DFT results

compound  symmetry  system  theory  remark  result
ScGa2AlN4  Cmmm  iron substituting for gallium (Fe_{Ga}), 1 in 8  AM05  doubtful: it includes the strain energy of another functional's geometry  ΔE_sub 1.13 eV
SnGeSTe  Pm  sheet, 1 layer  r²SCAN  -  hole conductivity effective mass (directional harmonic mean) 0.152 m0
α-FeSi2  -  ruthenium substituting for iron (Ru_{Fe}), 1 in 8  r²SCAN  -  ΔE_sub -0.33 eV
Ca6Sc2N2BiSb3  C2  -  optB88-vdW  doubtful: it includes the strain energy of another functional's geometry  E_form -1.40 eV per atom
HfWO4  -  (100)-oriented slab, about 10 Å thick ({110} on the underlying tetragonal axes)  MGGAC  -  calculated E_gap 0.00 eV
FeGaGe (010) surface  Fddd  8.5 Å film  HSE  -  work function Φ 4.01 eV
Ca2LaAlN  P4/mmm  -  LDA  -  density of states within about 0.4 eV of the Fermi energy 0.814 states/eV per atom
LaY4Cu5  P4/mmm  Lu substituting for Y (site 2 of 2), 1 in 16  r²SCAN+SOC  doubtful: it includes the strain energy of another functional's geometry  ΔE_sub -0.07 eV
Bi2Si2O7 (110) surface  C2/m  16.7 Å film  r²SCAN  -  electron affinity 3.55 eV
LiLa2FeO6  R-3  indium substituting for iron (In_{Fe}), 1 in 4  GGA-PBEsol  not the ground state  net spin magnetic moment per cell 7 μ_B; highest spin magnetic moment among all atomic sites 2.210 μ_B
LaAuIn  Pnma  -  HSE  -  calculated E_gap 0.00 eV
LaRh2ZnSi  P4/nmm  neutral silicon vacancy (V_{Si}), 30-atom cell  r²SCAN  -  density of states within about 0.4 eV of the Fermi energy 0.416 states/eV per atom